Task: estimate the transition-state theory on rev-vdW-DF2//r²SCAN+rVV10 result for MoF6 adsorbed on a full inhibitor layer of ethanol (bound by EtOH + OH* → C2H5O* + H2O; 5.4 per nm²), less one molecule per cell, on non-crystalline Al$_2$O$_3$ with 7.2 surface OH groups per square nanometer (simulation cell cross-section 1.11 nm²) (remark: not checked against measurements; one patch of a glass that a learned potential made; the slab has a lower form; with estimated vibrations).
Answer: base-10 logarithm of the rate constant for desorption of the intact molecule in s⁻¹ at 250 °C 12.3

Q: What does r²SCAN+rVV10 give for an inhibitor layer of (3-aminopropyl)triethoxysilane (bound by APTES → SiC9H22NO3* + ½ H2) on bare Ru(0001) slab (A = 1.57 nm², θ = 0.6 molecules nm⁻²)?
A: The mean N-Ru bond length to the surface is 2.18 Å, the mean C-Ru bond length to the surface is 2.17 Å, the mean O-Ru bond length to the surface is 2.27 Å, the mean Bader charge of the largest adsorbed fragment of a molecule is -0.25 e and the change in surface dipole moment per simulation cell from the uninhibited surface (positive when its positive end faces outward) is 1.48 e Å.

Q: What does transition-state theory on optB88-vdW//r²SCAN+rVV10 give for MoCl5 adsorbed on a full inhibitor layer of C6H6 (bound by C6H6 → C6H5* + ½ H2; 2.7 per nm²), less one molecule per cell, on bare W(110) (1.48 nm² cell, gas at 10 Pa) (remark: not checked against measurements; with estimated vibrations)?
A: The log10 of the fractional coverage of physisorbed or chemisorbed intact molecules in equilibrium with the gas at 400 °C, not counting reactions is 0.0.

Task: estimate the ωB97M(2)//PBE0-D3(BJ) result for the gas-phase reaction CrCl4 → CrCl3 + Cl.
Answer: bond dissociation enthalpy (BDE) at 298 K 274.9 kJ mol⁻¹

Task: estimate the r²SCAN-D4//ωB97X-D3(BJ) result for the exchange reaction BBr$_3$(g) + BH$_3$(g) → BHBr$_2$(g) + BH$_2$Br(g) (remark: not checked against measurements).
Answer: ΔH$_{rxn}$ at 298 K -27.9 kJ mol⁻¹

Q: What does rev-vdW-DF2 give for an adlayer of NH2 on Mo/Si-terminated tetragonal MoSi2(110) (1.25 nm² cell) (remark: the surface itself rearranges; at best metastable in rev-vdW-DF2; lies above a mixture of thinner and denser layers in rev-vdW-DF2)?
A: The surface work function at 13.6 adsorbates/nm² is 2.90 eV and the mean net charge per adsorbate from Bader analysis, coverage 13.6 per nm² is -0.67 e.

Task: estimate the r²SCAN+rVV10 result for a freestanding (001)-oriented HfO$_2$ thin film 6 cation layers thick, cut from the ferroelectric orthorhombic Pca2_1 phase (NH-for-O substitution on both sides, 1 per side per 26 Å² cell, polar c-axis, sides named by the as-cut polarization direction) (remark: not checked against measurements; the film left that phase as it relaxed, and what it became depends on the search).
Answer: slab excess energy over the bulk crystal and isolated NH$_3$ and H$_2$O at 0 K, divided by the combined area of both faces 2.563 J m⁻² and relative energy (references: monoclinic P21/c bulk, free NH$_3$ and free H$_2$O, 0 K) 743.2 meV per cation

Q: What does rev-vdW-DF2//r²SCAN+rVV10 give for the reaction O-H* + SiH3(NiPr2) → O-SiH2(NiPr2)* + H2 (first ligand exchange) on non-crystalline SiO$_2$ bearing 4.1 surface OH groups per nm² (slab area 1.45 nm² per cell) (remark: r2SCAN+rVV10 missed its lab check on barriers; one patch of a glass that a learned potential made)?
A: The energy barrier relative to the adsorbed reactants is 1.30 eV, the E$_{TS}$ relative to the separated reactants is 0.40 eV and the activation barrier for the reverse reaction, starting from the adsorbed products is 1.77 eV.

Task: estimate the HSE06 result for a Si interstitial defect in zeta-Nb$_2$O$_5$ (Δμ$_i$ = 0 for all elements, relative to the elemental phases) (remark: a lower state may be missing; not checked against measurements).
Answer: formation energy (E$_F$ = E$_g$/2) -6.34 eV, ground-state defect charge for E$_F$ − E$_V$ = E$_g$/2 4 e, formation energy at the VBM for charge state +4 -14.69 eV and formation energy at the VBM for charge state +3 -11.38 eV

Task: estimate the ωB97M-V//ωB97X-D3(BJ) result for removal of one neutral iodine atom from OsI$_2$⁺ in vacuum to leave OsI⁺ (remark: not checked against measurements; includes a large, rough spin-orbit shift).
Answer: D(0 K) 2.25 eV

Task: estimate the r2SCAN result for an In atom (bonded to 5 O; 3.70 Å from the defect) at interstitial H (charge +1; as a hydroxyl; nearest metals Ga at 2.3 Å, Ga at 2.5 Å, Zn at 2.7 Å, Ga at 3.3 Å and In at 3.3 Å) in amorphous indium gallium zinc oxide with an atomic ratio of In:Ga:Zn = 2:1:2 (remark: such values missed their lab check, which had only other elements; a learned potential made the glass; includes a lasting rearrangement of the glass).
Answer: ¹¹⁵In C_Q -184 MHz and quadrupolar asymmetry 0.69

Q: What does PBEsol on rescaled r²SCAN geometries give for an unsupported (010) film with a thickness of 1.34 nm, made of NiSi (Pnma) ([001] transport, 8 ML slab, 300 K) (remark: not checked against measurements)?
A: The ballistic conductance per unit width is 8.50 G₀/nm, the specific ballistic conductance G$_b$/A is 0.495 ×10¹⁵ S/m², the ballistic conductance per area normalized to the bulk value is 0.967 and the conductivity relative to bulk at the same constant relaxation time is 0.652.

Q: What does RPBE//rev-vdW-DF2 give for the reaction CO* → C* + O* on Al-terminated γ-TiAl(110) (remark: not checked against measurements)?
A: The reaction energy at infinite separation of the adsorbed species is -1.67 eV.

Task: estimate the scalar-relativistic r²SCAN result for an isolated pair of neutral Ne and Hg atoms (lowest electronic state found, relative to the separate atoms) (remark: not checked against measurements).
Answer: potential energy of interaction with the atoms 0.6 Å apart 682.5 eV, potential energy of interaction with the atoms 0.7 Å apart 401.8 eV, potential energy of interaction with the atoms 0.8 Å apart 246.8 eV, potential energy of interaction with the atoms 0.9 Å apart 156.4 eV, potential energy of interaction with the atoms 1 Å apart 101.6 eV and potential energy of interaction with the atoms 1.1 Å apart 66.70 eV

Task: estimate the r2SCAN result for an O vacancy near the interface in HfO$_2$/SiO$_2$/Si(110) (0.6 Å into the amorphous SiO2 from interface 2, the first interface of SiO2 with HfO2, at a site bonded to 2 Hf + 1 Si, Fermi level at the VBM of Si, against O2 molecules) (remark: one site in one model; not converged with the cell's size; not checked against measurements).
Answer: E$_f$ (q = +2) 4.69 eV and E$_f$ (q = +1) 5.78 eV

Q: What does optB88-vdW//rev-vdW-DF2 give for the MoO(OH)Cl$_2$ adsorbate on Mo(111) (remark: the same calculation in rev-vdW-DF2 missed its lab check; some starts fell apart, so it may be short-lived)?
A: The reaction energy to form it from solid molybdenum and gaseous HCl, H$_2$O and H$_2$ is -6.89 eV.

Task: estimate the r2SCAN result for the C–vacancy pair in diamond cubic Si (Fd$\bar{3}$m) (charge -1, Cs symmetry, local vibrational mode: the 2nd highest of 2).
Answer: harm. freq. 777 cm^-1, harmonic mode frequency ω (64-site supercell, Brillouin zone sampled at one point) 747 cm^-1, ω$_{harm}$ (¹²C → ¹³C at the defect's C) 753 cm^-1 and ω$_{harm}$ (²⁸Si → ³⁰Si at one Si 1.87 Å from defect C) 774 cm^-1

Q: What does HSE06 ΔSCF on r²SCAN+rVV10 geometries give for a surface Zn atom (bonded to 4 O; 2.6 Å below the adsorbate-free surface's top heavy atom) beside the adsorbed product of the step O-H* + O-HfCl3* → (O)2HfCl2* + HCl (earlier: HfCl4 binds at O-H and loses Cl as HCl) on amorphous InGaZnO4 with 6.9 OH per nm² (coverage 0.86 per nm²) (remark: its lab check passed, but had no case like this; one small patch, and a learned potential made the glass; the surface is metastable, as it has a lower form; the product may have lower forms)?
A: The Zn 2p3/2 binding energy shift relative to the substrate peak is 0.20 eV.

Task: estimate the r²SCAN+rVV10 result for the reaction Se-Se + HF → Se-F + H-Se of one molecule with one Se-Se bond in amorphous GeSe2 (at one 2.31 Å bond picked as typical, with the attacked Se bonded to 1 Se and 1 Ge, and the leaving Se to 1 Se and 1 Ge at an angle of 100° to the bond, in the product) (remark: a learned potential made the glass; the attacked bond doesn't fully break).
Answer: r(Se_attacked···Se_leaving) 2.40 Å, d(Se–F) between the attacked atom and the F from the molecule 1.87 Å, separation between the incoming molecule's F and the transferred H 4.15 Å and distance between the leaving-group selenium and the transferring hydrogen 1.53 Å

Q: What does ωB97M-V//ωB97X-D3(BJ) give for gaseous Ru(CO)3⁺ (cation of: tricarbonylruthenium)?
A: The lowest-energy spin multiplicity is 2.

Q: What does PBE0-D3(BJ)//ωB97X-D3(BJ) give for the gas-phase dissociative ionization e⁻ + AlBr3(py) → AlBr2(py) + Br⁺ + 2 e⁻ (py: pyridine) (remark: not checked against measurements)?
A: The 0 K thermochemical limit for the reaction is 16.21 eV.

Task: estimate the LC-ωPBE-D3(BJ)/SMD//B3LYP-D4 with no outer waters result for the aqueous conversion of [Zr(SO3)(OH)2(H2O)4] (dodecahedral, singlet, ligand bound by 2 O) to [Zr(SO3)(OH)2(H2O)3] (pentagonal bipyramidal, singlet, ligand bound by 2 O) (balanced by liquid water; ligand, in any protonation state: sulfite) (remark: not checked against measurements).
Answer: ΔG°(25 °C) -27.9 kJ mol⁻¹

Task: estimate the r2SCAN result for an In atom (bonded to 5 O; 3.75 Å from the defect) at interstitial H (charge -1; as H on metal; nearest metals In at 1.8 Å, Ga at 2.7 Å, In at 2.9 Å, Ga at 3.3 Å and Ga at 3.7 Å) in amorphous In-Ga-Zn oxide (In:Ga:Zn = 2:2:1) (remark: such values missed their lab check, which had only other elements; a learned potential made the glass; usually not the lowest form at this charge; includes a lasting rearrangement of the glass).
Answer: ¹¹⁵In C_Q 141 MHz and quadrupolar asymmetry 0.86

Task: estimate the LAK result for a stack of monoclinic HfO2(001) between TaC(001) electrodes (IF1) (remark: one small model of the interface; the same calculation in HSE06 failed its lab check on electron barriers).
Answer: barrier for holes between the metal Fermi level and the oxide valence band edge 4.18 eV

Q: What does DD-RSH-CAM + a hydrogenic model with r²SCAN's band mass give for Te at the As position in ZB AsIn (remark: spin-orbit coupling matters here, and is left out; this method missed its lab check)?
A: The trap level E$_t$ − E$_v$ (+/0) is 0.53 eV and the trap depth E$_c$ − E$_t$ (+/0) is 0.00 eV.

Q: What does LDA on r²SCAN geometries give for the antiphase boundary with (110) as its boundary plane in AsB (F$\bar{4}$3m) (after lateral sliding from ideal registry, at −3% strain along the plane normal, accounting for work done against the constant load) (remark: not checked against measurements)?
A: The fault energy per unit area is 302 mJ/m².

Q: What does PBE0-D3(BJ) give for the gas-phase reaction VCl3(SMe) → VCl3 + SMe?
A: The initial-state V-S bond length for the ligand that is lost is 2.160 Å, the sum of Wiberg-Mayer bond orders to the leaving ligand is 1.29, the relaxed force constant of the dissociating bond is 245 N/m, the Σq_Bader over the atoms of the leaving ligand, reactant state is -0.22 e and the bond snapping energy (electronic, unrelaxed fragments) is 247 kJ mol⁻¹.

Q: What does r²SCAN+rVV10 give for the 10-cation-layer free-standing (110) slab of NaCl-type MgO (Fm-3m) (2×2 lateral supercell (A = 50 Å²), top and bottom surfaces each carrying 5 HF) (remark: not checked against measurements)?
A: The average bond length in cation layer 1 from the surface (averaged over both surfaces) is 2.015 Å, the average bond length in cation layer 2 from the surface (averaged over both surfaces) is 2.055 Å, the average bond length in cation layer 3 from the surface (averaged over both surfaces) is 2.095 Å, the average bond length in cation layer 4 from the surface (averaged over both surfaces) is 2.093 Å and the average bond length in cation layer 5 from the surface (averaged over both surfaces) is 2.094 Å.

Q: What does LAK on r²SCAN geometries give for an O atom (bonded to 3 In and 1 Zn at 2.01 to 2.16 Å) in amorphous indium gallium zinc oxide with an atomic ratio of In:Ga:Zn = 10:1:1 (pristine structure from quench run 1) (remark: such values missed their lab check; a learned potential made the glass)?
A: The ¹⁷O quadrupolar coupling constant C_Q is 3.02 MHz.

Q: What does LAK on r²SCAN geometries give for a Zn atom (neighbours O at 1.91, 2.00, 2.03 and 2.43 Å; H at 1.81 Å; nearest metal Ga at 2.98 Å; 1.81 Å from the defect) at interstitial H (charge 0; as H on metal; nearest metals Zn at 1.8 Å, Zn at 2.3 Å, Zn at 2.3 Å, Ga at 2.3 Å and Ga at 2.5 Å) in amorphous indium gallium zinc oxide with an atomic ratio of In:Ga:Zn = 4:1:1 (remark: a learned potential made the glass; the structure isn't a minimum in HSE06; this form is never the stable one in HSE06)?
A: The s-projected atomic spin population (PAW sphere) is 0.006 electrons, the p-electron spin moment of the atom within its PAW sphere is 0.021 electrons and the atomic d spin population ρ$_d$ within the PAW radius is 0.043 electrons.

Task: estimate the harmonic transition-state theory on RPBE//rev-vdW-DF2 result for the CH$_3$CC + O → CH$_2$CC + OH reaction with all species adsorbed on Co(0001).
Answer: common logarithm of the rate constant of the forward reaction in s⁻¹ per site, at 200 °C and unit coverages -1.0, common logarithm of the rate constant of the forward reaction in s⁻¹ per site, at 300 °C and unit coverages 1.4, common logarithm of the rate constant of the forward reaction in s⁻¹ per site, at 400 °C and unit coverages 3.2 and common logarithm of the rate constant of the back reaction in s⁻¹ per site, at 300 °C and unit coverages 7.2

Q: What does ωB97M-V//ωB97X-D3(BJ) give for the gas-phase ion-pair formation e⁻ + nPrCHO → CH3CH2CH2CO⁺ + H⁻ + e⁻ (parent molecule: butanal) (remark: not checked against measurements)?
A: The 0 K thermochemical limit for the reaction is 9.58 eV.